Simulation summary

Compound	Symmetry	System	Theory	Result
ZnB4O7	Cmcm	gap: G0W0, wavelength: 193, thickness: 500	an independent-particle absorption spectrum (r2SCAN, shifted to G0W0's gap)	calculated offset of the absorption edge above E$_g$ 0.75 eV; refractive index at a wavelength of 193 nm 1.77; birefringence at a wavelength of 193 nm 0.027
Au2SiS3	P-1	gap: HSE06, wavelength: 589, thickness: 500	an independent-particle absorption spectrum (r2SCAN+rVV10, shifted to HSE06's gap)	calculated offset of the absorption edge above E$_g$ 0.16 eV; refractive index at a wavelength of 589 nm 2.47; birefringence at a wavelength of 589 nm 0.142
CaCdBe(SO4)F4	I-4m2	gap: HSE06, wavelength: 589, thickness: 500	an independent-particle absorption spectrum (r2SCAN, shifted to HSE06's gap)	calculated offset of the absorption edge above E$_g$ 1.14 eV; refractive index at a wavelength of 589 nm 1.56; birefringence at a wavelength of 589 nm 0.044
Cs$_3$VMo$_2$(SO$_4$)$_6$	P$\bar{3}$, #147	gap: HSE06, wavelength: 589, thickness: 500	an independent-particle absorption spectrum (r2SCAN+U, shifted to HSE06's gap)	calculated offset of the absorption edge above E$_g$ 0.62 eV; refractive index at a wavelength of 589 nm 1.70; birefringence at a wavelength of 589 nm 0.005